Calculated properties

Q: What does HISS+SOC give for Mo2ReSSe5 [Cm] (-2.4% (001) biaxial strain)?
A: The computed band-gap energy is 0.00 eV.

Task: estimate the r2SCAN meta-GGA result for SiGe [Pmma].
Answer: unit cell dimension a 3.921 Å, cell length b 3.926 Å, lattice constant c 5.544 Å, D_calc 3.920 g/cm3, nearest-neighbor distance averaged over all atoms 2.385 Å and min. Si–1NN distance 2.368 Å

Task: estimate the HSEsol result for BaZnAgSnGe [Imm2].
Answer: D(E) averaged from about 0.2 eV below to about 0.2 eV above EF 0.256 states/eV per atom

Q: What does DFT (PBEsol) give for CoAuSn4 [P4/mmm]?
A: The mean atomic volume is 21.8 A^3/atom.

Q: What does DFT-LDA give for NiInSn [I4/mmm]?
A: The mean atomic volume is 18.5 A^3/atom.

Task: estimate the MS1 result for Ba2MgS2BrCl [I4mm].
Answer: mean atomic volume 29.1 A^3/atom

Task: estimate the HSE06 hybrid DFT result for CdSi [Cmcm].
Answer: D(E) averaged from about 0.4 eV below to about 0.4 eV above EF 0.271 states/eV per atom

Task: estimate the DFT (PBEsol) result for AgNb2B6 [P6/mmm].
Answer: computed band-gap energy 0.00 eV